## the product complex of the gas-phase ligand exchange MoCl5 + BH3 → MoHCl4 + BH2Cl, doublet
ωB97X-V results
interatomic distance R(Mo-Cl) for the bond cleaved during the reaction: 3.83 Å
Mayer bond order of the reaction's scissile Mo–Cl bond: 0.03
interatomic distance R(B-H) for the bond cleaved during the reaction: 2.86 Å
Mayer bond order of the reaction's scissile B–H bond: 0.00
d(Mo–H) for the bond formed by the reaction: 1.65 Å
Mayer bond order of the Mo–H bond formed in the reaction: 0.87

## bare Mo(110), WF6 adsorbed, 1.12 nm² cell, gas at 10 Pa
transition-state theory on optB88-vdW//r²SCAN+rVV10 results
remark: not checked against measurements; the adsorbed molecule has a nearly broken bond
common logarithm of the fraction of sites occupied by the intact molecule at equilibrium at 250 °C, disregarding reactions: 0.0

## indium zinc oxide (amorphous, 1 In per 5 Zn), O atom (bonded to 4 Zn; 3.43 Å from the defect) at interstitial H (charge -1; as H on metal; nearest metals Zn at 1.6 Å, Zn at 1.7 Å, Zn at 2.7 Å, Zn at 2.8 Å and In at 2.8 Å)
r²SCAN results
remark: such values missed their lab check; a learned potential made the glass; usually not the lowest form at this charge
C_Q (e²qQ/h) of ¹⁷O: 2.08 MHz
electric field gradient asymmetry parameter: 0.73

## hexagonal GaN (gallium nitride) in P63mc, #186, Be on Ga's site at the I1 stacking fault on (0001), charge state -1
r²SCAN results
remark: not checked against measurements
dopant segregation energy at the site closest to the fault plane, taken from the side of the polar fault with the lower dopant energy, negative values meaning segregation is favored: 0.081 eV
minimum segregation energy over sites near the planar fault, for the side of the polar fault on which the defect has the lower energy, negative if bound to the fault: 0.001 eV

## beta-silicon nitride in P63/m, #176, P_N, charge +1, spin 1/2, on the N site with 3 Si at a mean 1.73 Å, about C3h symmetry, nucleus: Si with 3 N at 1.70 to 1.71 Å and 1 P at 2.12 Å, 2.12 Å from the atom with the most spin, mean of 3 alike
DD-PBE0 on HSE06 geometries results
remark: this charge is never the stable one
integrated spin magnetization in the atom's Voronoi volume: 0.010 electrons

## the gas-phase ion-pair formation e⁻ + GeCl3(OEt) → GeCl3⁻ + OEt⁺ (rearranged) + e⁻
r²SCAN-D4//ωB97X-D3(BJ) results
remark: not checked against measurements
0 K thermochemical threshold energy: 6.08 eV

## the aqueous equilibrium [Cu(C2H8N2)(H2O)3]²⁺ ⇌ [Cu(C2H8N2)(OH)(H2O)2]⁺ + H⁺, ligand, in any protonation state: ethylenediamine
LC-ωPBE-D3(BJ)/SMD//B3LYP-D4 with no outer waters and a literature proton hydration energy results
remark: the same calculation in ωB97M-V/SMD missed its lab check; the method's mean absolute error on like measurements is 4.1 log units
−log₁₀ K_a (T = 25 °C): 8.5

## amorphous HfO2 with 6.7×10¹⁴ OH/cm², reaction TiCl4 → TiCl3* + Cl*, 1.19 nm² supercell
r²SCAN+rVV10 results
remark: this method missed its lab check on barriers; a lower path may exist; a proton moves first, over the path's highest saddle; includes a surface proton's move; one patch of a glass that a learned potential made; other bonds change too; the adsorbed molecule has a nearly broken bond
activation energy from the adsorbed state: 0.57 eV